DFT results

Q: What does DFT-LDA give for BaPbZr2O6 (barium lead zirconium oxide) (Imm2, no. 44) (remark: doubtful)?
A: The directionally averaged hole effective mass (harmonic mean) is 1.377 m_0.

Q: What does DFT (r2SCAN) give for Sc6Bi3SbTe2 (C2)?
A: The ρ_calc is 6.678 g/cm3, the average nearest-neighbor distance is 2.945 Å, the a-axis lattice constant is 7.289 Å, the unit cell dimension b is 12.65 Å, the c-axis length is 7.287 Å and the angle β between the conventional lattice vectors a and c is 109.4 °.

Task: estimate the r²SCAN+D3(BJ) result for neutral interstitial hafnium in La4HfZrO10 (lanthanum hafnium zirconium oxide) (Amm2, no. 38) (48-atom cell, from the pure elements).
Answer: energy of formation 1.95 eV

Q: What does B1WC give for neutral interstitial nitrogen in Ca3InN3 (calcium indium nitride) (Cmcm, no. 63) (28-atom cell)?
A: The theoretical largest energy gap near the Fermi level is 0.716 eV, the theoretical ε(lowest unoccupied) − ε(highest occupied) is 0.716 eV and the total spin moment per cell is 1 Bohr magnetons.

Q: What does DFT (PBEsol) give for La2CoNiN (lanthanum cobalt nickel nitride) (P4/mmm, no. 123)?
A: The density of states within about 0.4 eV of the Fermi energy is 0.636 states/eV per atom.

Q: What does MS-PBEl give for the Co-Cu-Al compound CoCuAl4 (P3m1, no. 156)?
A: The density of states within about 0.4 eV of the Fermi energy is 0.408 states/eV per atom, the DOS spin polarization near EF is -17.80 % and the largest atomic spin magnetic moment is 0.907 Bohr magnetons.

Q: What does hybrid DFT (HSE06) give for a neutral carbon-site vacancy (site 1 of 3) in Nb2Ti3C5 (niobium titanium carbide) (R-3m, no. 166) (40-atom cell)?
A: The density of states within about 0.4 eV of the Fermi energy is 0.235 states/eV per atom.

Q: What does PET-OMat-S+D3(BJ) (machine-learned potential) give for a 2D sheet of ZrHfSe3Te (C2/m, no. 12) (3 layers)?
A: The cleavage energy is 0.44 J/m2.

Task: estimate the DFT (r2SCAN) result for the (110) surface plane of Fe-Rh-Al compound FeRhAl2 (P4/mmm, no. 123) (8.2 Å film).
Answer: surface energy per unit area 1.86 J/m2

Task: estimate the DFT (PBEsol) result for the Ag-Au-Pd-Sn compound AgAuPdSn (F-43m, no. 216).
Answer: theoretical energy band gap 0.00 eV

Task: estimate the DFT (r2SCAN) result for cadmium on the lanthanum site in La2MgGeO6 (R-3, no. 148) (1 in 6).
Answer: substitutional energy 8.44 eV

Task: estimate the DD-r²SCANH result for bismuth on the arsenic site in ZrBaAs2O8 (P-3, no. 147) (1 in 6) (remark: doubtful).
Answer: theoretical largest energy gap near the Fermi level 5.276 eV

Q: What does DFT (r2SCAN) give for Fe2NiAs (iron nickel arsenide) (I-4, no. 82) (remark: doubtful: it includes the strain energy of another functional's geometry)?
A: The enthalpy of formation is -0.03 eV atom⁻¹.

Task: estimate the hybrid DFT (HSE06) result for tetragonal double perovskite WZnSr2O6.
Answer: theoretical Eg^dir 4.807 eV

Task: estimate the hybrid DFT (HSE06) result for Ba4La3YTe8 (R-3m).
Answer: density of states within about 0.4 eV of the Fermi energy 0.421 states/eV per atom

Task: estimate the DFT (r2SCAN) result for CaPdAl2Ge (Fmm2).
Answer: density of states within about 0.4 eV of the Fermi energy 0.231 states/eV per atom, shear modulus (VRH average) 51.41 GPa, Young's modulus (Voigt–Reuss–Hill average) 128.8 GPa, ν (Hill average) 0.253, longitudinal wave speed cL in a polycrystal 5.699 km s⁻¹ and transverse acoustic velocity vT in polycrystalline form 3.279 km s⁻¹

Task: estimate the DFT (r2SCAN) result for Mg2RhCoSb2 (C2/c).
Answer: density of states within about 0.4 eV of the Fermi energy 0.439 states/eV per atom, DOS spin polarization near EF 4.44 % and largest atomic spin magnetic moment 1.189 Bohr magnetons

Q: What does hybrid DFT (HSE06) give for the (010) surface of CaLa2Ni4Ga2 (C2/m) (6.2 Å film)?
A: The density of states within about 0.2 eV of the Fermi energy is 0.544 states/eV per atom.

Task: estimate the DFT (PBEsol) result for the (010) surface plane of ErSeO3Cl (Pnma, no. 62) (3.5 Å film).
Answer: electron affinity (EA) 6.17 eV

Task: estimate the DFT (PBEsol) result for the (001) surface plane of Mg-Au-Ga compound Mg5Au6Ga (Immm, no. 71) (13.9 Å film).
Answer: surface energy per unit area 0.98 J/m2

Q: What does DFT (PBEsol) give for the Mg-Zr-Pt compound MgZr2Pt (P4mm, no. 99)?
A: The density of states within about 0.4 eV of the Fermi energy is 0.574 states/eV per atom.

Q: What does Stillinger-Weber (force field) give for CdHgZnSe3 (cadmium mercury zinc selenide) (Cm, no. 8)?
A: The mean atomic volume is 26.1 Å^3/atom.

Q: What does DFT (r2SCAN) give for the Au-Cu-Sn compound AuCu2Sn3 (P-3m1, no. 164)?
A: The a-axis lattice constant is 4.212 Å and the c-axis length is 15.61 Å.

Q: What does DFT (r2SCAN) give for In2CuAgSe2Te2 (C2, no. 5)?
A: The enthalpy of formation is -0.44 eV atom⁻¹.